DFT results

We ran r²SCAN on KAgO2 (space group No. 63) and found that its D_calc is 3.98 g/cm3, its formation energy with respect to competing phases is 6 meV/atom and its cohesion energy is 3.13 eV per atom.
We ran r²SCAN on Y12Ni5Pd2 (space group No. 44) and found that its volume is 24 Å³ per atom.